MS-B86bl run on NaCl-type mercury sulfide finished: density of states N(E) averaged over approximately EF ± 0.4 eV = 0.414 states/eV per atom
HSE06 run on rocksalt mercury selenide finished: density of states N(E) averaged over approximately EF ± 0.4 eV = 0.365 states/eV per atom
TM run on hexagonal BaZrAs₂ (space group P6₃/mmc, #194) finished: density of states N(E) averaged over approximately EF ± 0.4 eV = 0.224 states/eV per atom
HSE06 run on orthorhombic Y₂NiRh (space group Pmmn, #59), 2/2 SL finished: density of states N(E) averaged over approximately EF ± 0.4 eV = 0.386 states/eV per atom
r2SCAN+SOC run on GdGa2 (space group P6/mmm) finished: density of states N(E) averaged over approximately EF ± 0.4 eV = 0.397 states/eV per atom, highest spin moment of any atom = 6.842 μB, maximum absolute local orbital moment = 0.017 μB
rMS-RPBEl run on orthorhombic HfZrCoNi (space group Amm2, #38) finished: density of states N(E) averaged over approximately EF ± 0.4 eV = 0.768 states/eV per atom
HSE06 run on cubic LiRuNiGa (space group F4̄3m, #216) finished: density of states N(E) averaged over approximately EF ± 0.4 eV = 0.473 states/eV per atom
LDA run on tetragonal Co₂PtPdCu₂ (space group P4̄m2, #115) finished: density of states N(E) averaged over approximately EF ± 0.4 eV = 1.353 states/eV per atom, electron spin polarization in an energy window around EF = -78.66 %, highest spin moment of any atom = 1.844 μB
HSE06 run on PdNiGe (space group P4/nmm) finished: density of states N(E) averaged over approximately EF ± 0.4 eV = 0.133 states/eV per atom
HSE06 run on monoclinic Mg₂SiAl₂ (space group P2/m, #10) finished: density of states N(E) averaged over approximately EF ± 0.4 eV = 0.324 states/eV per atom, highest Γ-point phonon frequency of the simulation cell = 356.6 cm-1
PBEsol run on LiMgYAg (space group I-4m2), 3 + 3 superlattice finished: density of states N(E) averaged over approximately EF ± 0.4 eV = 0.796 states/eV per atom
r2SCAN+SOC run on Ag4InGa (space group C2/m), 2 + 2 superlattice (remark: doubtful: the k-mesh, or the interpolation on it, may be too coarse) finished: density of states N(E) averaged over approximately EF ± 0.4 eV = 0.279 states/eV per atom
PBEsol run on cubic LiCoIrSi (space group F4̄3m, #216), 1/1 SL finished: density of states N(E) averaged over approximately EF ± 0.4 eV = 0.577 states/eV per atom, modulus of rigidity (Hill average) = 119.1 GPa, E_VRH = 302.4 GPa, highest Γ-point phonon frequency of the simulation cell = 541.8 cm-1, polycrystalline Poisson's ratio ν (Hill average) = 0.270, vL (polycrystal) = 5.906 km s⁻¹
r2SCAN run on IrRh2Al3 (space group P4/mmm) finished: density of states N(E) averaged over approximately EF ± 0.4 eV = 0.298 states/eV per atom
LDA run on orthorhombic CoGe (cobalt monogermanide) (space group Pnma, #62) finished: density of states N(E) averaged over approximately EF ± 0.4 eV = 0.841 states/eV per atom
PBEsol run on tetragonal TiNbCu₄Al₂ (space group P4/mmm, #123), 1/1 SL finished: density of states N(E) averaged over approximately EF ± 0.4 eV = 0.584 states/eV per atom, electron spin polarization in an energy window around EF = 0.75 %, highest spin moment of any atom = 0.424 μB